formula  symmetry  system  functional  result
AgCdInS₃  #21  (101) surface plane  r²SCAN+rVV10  surface energy 0.57 J/m^2
Pb₁₅MnS₄₈  #1  -  HSE06  calculated Eg (direct) 0.86 eV